crystal & space group & case & theory & remark & work function Φ [eV] \\
\hline
Sr2O5I & C2, no. 5 & (001) slab, 5.6 Å thin film & BEEF-vdW & - & 3.83 \\
Mg2Ir3Zn3 & Amm2, no. 38 & (010) slab, 5.9 Å thin film & DFT (LDA) & doubtful & 4.77 \\
HfTaC2 & P4/nmm, no. 129 & (110) slab, 4.5 Å thin film & DFT-PBEsol & - & 3.22 \\
LaAg4Al2 & - & (100) film, slab thickness of about 10 Å, indexed in the ordered cell, Ag atoms nearest the surface replaced with Li & DFT-PBEsol & - & 2.92 \\
Fe2PtPdNi2 & P4/mmm, no. 123 & (110) slab, 3.7 Å thin film & DFT (r2SCAN) & - & 4.84 \\
Y3Sb2Se & P-3m1, no. 164 & (11-20) slab, 8.5 Å thin film & r2SCAN+D3(BJ)-ATM & - & 3.50 \\
TiTa2NbC4 & P4/mmm, no. 123 & (110) slab, 8.8 Å thin film & r2SCAN+SOC & - & 3.55 \\
Mg2ScPd2 & P-3m1, no. 164 & (10-10) slab, 11.7 Å thin film & DFT-PBEsol & - & 3.91 \\
SrNiIn4 & Cmcm & (110) surface, 8.6 Å film & DFT-PBEsol & - & 3.45 \\
Sn2SbSe4 & Fdd2, no. 43 & (100) slab, 6.9 Å thin film & hybrid DFT (HSE06) & - & 5.45 \\
HfV6Sn6 & P6/mmm, no. 191 & (10-11) slab, 12.4 Å thin film & DFT-PBEsol & - & 4.41 \\
CoNi2Cu & I4/mmm & (100) surface, 3.5 Å film & DFT (r2SCAN) & - & 4.79 \\